DFT results

We ran r²SCAN+SOC on Sc₃CoAl₃Sn₂ [P31m, No. 157] and found that its density of states within about 0.4 eV of the Fermi level is 0.419 states/eV per atom.
When YAu₈Al₂ [C2/m, No. 12] is calculated with r²SCAN+SOC, the density of states within about 0.4 eV of the Fermi level is 0.274 states/eV per atom.
We ran DFT-PBEsol on neutral silicon on the boron site (SiB) in T2-Ta₅B₂Si (32-atom cell) and found that its density of states within about 0.4 eV of the Fermi level is 0.315 states/eV per atom.
We ran DFT-HSE06 on a neutral zirconium monovacancy (VZr) (12-fold site) in Zr₃Ni₄Si₄ [Immm, No. 71] (33-atom cell) and found that its density of states within about 0.4 eV of the Fermi level is 0.351 states/eV per atom.
When Ca₃N [P6₃/mcm, No. 193] is calculated with SG4, the density of states within about 0.4 eV of the Fermi level is 0.554 states/eV per atom.
When a manganese substitutional on cobalt (MnCo) (6-fold site) in Sc₃Co₂In₄ [P6̄, No. 174] (1 in 6) is calculated with DFT-HSE06, the density of states within about 0.4 eV of the Fermi level is 0.287 states/eV per atom, the spin polarisation near the Fermi level is -6.02 %, the net spin moment of the cell is 6.937 μB and the largest spin moment on one atom is 4.320 μB.
When TiTa₂Si₂ [P4/mbm, No. 127] is calculated with WC, the density of states within about 0.4 eV of the Fermi level is 0.368 states/eV per atom.
When CaNi₂P₄ [Fddd, No. 70] is calculated with DFT (LDA), the density of states within about 0.4 eV of the Fermi level is 0.391 states/eV per atom.
When a neutral platinum monovacancy (VPt) (site 3 of 4) in Pt₉AlSn₂ [P4/mmm, No. 123] (24-atom cell) is calculated with DFT (LDA), the density of states within about 0.4 eV of the Fermi level is 0.448 states/eV per atom.
We ran WC on a carbon substitutional on nitrogen (CN) (site 3 of 5) in Ga₇AlN₅As₃ [P1, No. 1] (1 in 10) and found that its density of states within about 0.4 eV of the Fermi level is 0.077 states/eV per atom.
When neutral interstitial fluorine (Fᵢ) in TaSn₂SSe₅ [Cm, No. 8] (27-atom cell) is calculated with r²SCAN+rVV10, the density of states within about 0.4 eV of the Fermi level is 0.236 states/eV per atom.
We ran DFT-r2SCAN on an aluminum substitutional on silicon (AlSi) in Rh₂AgSi [P4/mmm, No. 123] (1 in 8) and found that its density of states within about 0.4 eV of the Fermi level is 0.471 states/eV per atom.